* BaY2S4 [Pnma]: HSE06 calculated band gap 2.7 eV
* BaSn3O4 [P-62c], iron at an interstitial site (Fe_i): the study of a defect in HSE06 (with r2SCAN's lattice and size correction) HSE06 donor charge transition level below the conduction band minimum 0.60 eV, EA − E_VBM of the defect (HSE06) 2.37 eV, HSE06 depth of the defect's deepest level from the nearer band edge 0.60 eV
* LaRu4B4(110) surface [P42/n]: r2SCAN specific surface energy 2.1 J/m²
* Bi6O8S [R-3]: r2SCAN E_f -1.2 eV atom⁻¹
* Y5P4S [I4/m]: r2SCAN+rVV10 crystal density 4.46 g cm⁻³, formation energy with respect to competing phases -2 meV per atom, cohesive energy Ec 5.93 eV atom⁻¹, N(EF) 0.18 per eV per atom
* ZnAl2O4 spinel(100) surface [Fd-3m]: r2SCAN specific surface energy 1.7 J/m²
* GdTl(111) surface [P4/mmm]: r2SCAN specific surface energy 1.0 J/m²
* Ruddlesden-Popper Ba2ZrO4 [I4/mmm], (001) surface: r2SCAN+rVV10 specific surface energy 0.7 J/m²